We ran r²SCAN on orthorhombic La3Sn intermetallic (Cmcm) and found that its formation energy from the elements is -0.5 eV per atom. When Ag3CuF6 (P21/c) is calculated with HSE, the volume is 14 Å³ per atom.